Calculated properties

We ran ωB97M-V/C-PCM//B3LYP-D4 on the aqueous cleavage of the Ge-Ge bond of Ge(GeH3)(OH)2-GeH3 (a cluster model of germanium) by HF2⁻ with NH4⁺ (3 further explicit waters, etchant at 1 mol/L, its parts already together, an alternative to the lowest path found, associative path) (remark: this method missed its lab check; ωB97M-V's barriers for Ge and SiGe are far above those from measured etch rates) and found that its Gibbs energy barrier at 25 °C (largest rise from the reactants or any minimum reached first) is 132.0 kJ/mol. We ran ωB97M-V/C-PCM//B3LYP-D4 on the aqueous cleavage of the Ge-H bond of GeH(SiH3)(OH)-H (a cluster model of SiGe) by HF (3 further explicit waters, etchant at 1 mol/L, associative path) (remark: this method missed its lab check; ωB97M-V's barriers for Ge and SiGe are far above those from measured etch rates) and found that its Gibbs energy barrier at 25 °C (largest rise from the reactants or any minimum reached first) is 132.2 kJ/mol and its log10 of the Eyring rate per bond in s⁻¹ (25 °C, 1 mol/L of etchant) is -10.4.